Computed values

Q: What does r2SCAN+rVV10 give for P3̄m1 Mg₃Sb₂(0001) deposited on R3̄c Al₂O₃(011̄2), lattice match 3?
A: The work of separation is 1.13 J/m², the shortest distance across is 2.03 Å and the interface dipole is 0.241 eV.

Task: estimate the r2SCAN+rVV10 result for Pm3̄m SrMnO₃(111) deposited on P6₃/mmc MoS₂(0001).
Answer: work of separation 0.362 J/m², shortest distance across 3.13 Å and interface dipole -0.791 eV

Task: estimate the r2SCAN+rVV10 result for F4̄3m BN(110) deposited on P6₃/mmc WSe₂(0001).
Answer: work of separation 0.335 J/m², shortest distance across 3.26 Å and interface dipole -0.0456 eV

Q: What does r2SCAN+rVV10 give for Im3̄m Ta(110) deposited on R3̄c LaAlO₃(101̄4) (remark: this method failed a lab check: work of separation)?
A: The work of separation is 2.24 J/m².

Task: estimate the r2SCAN+rVV10 result for Pnma LaGaO₃(100) deposited on I4̄2m Cu₂ZnGeS₄(110), lattice match 2.
Answer: work of separation 0.790 J/m², shortest distance across 1.92 Å and interface dipole -0.308 eV

Experiment gives Ni on TiO2 a work of adhesion of 1.76 J/m² (liquid metal, sessile drop).
Task: estimate the r2SCAN+rVV10 result for the Ni(111)/anatase-structured TiO₂(101) interface (remark: this method failed a lab check: a work of adhesion's change between two substrates).
Answer: work of separation 1.12 J/m², work of adhesion (at most twice the metal's surface energy) 1.12 J/m² and contact angle 123 degrees

Task: estimate the r2SCAN+rVV10 result for I4/mcm Zr₂Ni(110) deposited on Im3̄m W(110), lattice match 2.
Answer: work of separation 4.68 J/m², shortest distance across 2.78 Å and contact potential -1.51 eV

Q: What does r2SCAN+rVV10 give for P2₁/c Ba₂TiO₄(010) deposited on I4/mcm BaTe₂(101)?
A: The work of separation is 0.753 J/m², the shortest distance across is 2.53 Å and the interface dipole is -1.61 eV.

Task: estimate the r2SCAN+rVV10 result for the Ag(001)/NaF(110) interface (remark: this method failed a lab check: a work of adhesion's change between two substrates).
Answer: work of separation 0.490 J/m², work of adhesion (at most twice the metal's surface energy) 0.485 J/m² and contact angle 129 degrees

Task: estimate the r2SCAN+rVV10 result for Fm3̄m Pt(110) deposited on Pa3̄ SrN₂O₆(110), lattice match 2 (remark: this method failed a lab check: work of separation).
Answer: work of separation 0.626 J/m²

Q: What does r2SCAN+rVV10 give for R3m BaTiO₃(112̄0) deposited on P4̄3m Cu₃VSe₄(110)?
A: The work of separation is 0.889 J/m² and the shortest distance across is 1.90 Å.

Task: estimate the r2SCAN+rVV10 result for P4₁2₁2 Ti₅Si₄(001) deposited on Fm3̄m HfN(100).
Answer: work of separation 2.39 J/m², shortest distance across 2.05 Å and contact potential 1.49 eV

Q: What does r2SCAN+rVV10 give for Fm3̄m LaS(100) deposited on P6₃/mmc MgMoN₂(0001), lattice match 3 (remark: this method failed a lab check: work of separation)?
A: The work of separation is 0.969 J/m².

Task: estimate the r2SCAN+rVV10 result for R3̄m Ba₃As₂O₈(011̄2) deposited on F4̄3m GaAs(110).
Answer: work of separation 0.835 J/m², shortest distance across 2.04 Å and interface dipole -2.15 eV

Task: estimate the r2SCAN+rVV10 result for Fd3̄m Bi₂Ru₂O₇(111) deposited on P6₃/mmc Mg(0001).
Answer: work of separation 3.14 J/m², shortest distance across 1.90 Å and contact potential 1.38 eV

Q: What does r2SCAN+rVV10 give for Cmcm CsCuO(100) on Pbca HfO2(001)?
A: The work of separation is 1.02 J/m², the shortest distance across is 2.16 Å and the interface dipole is -3.01 eV.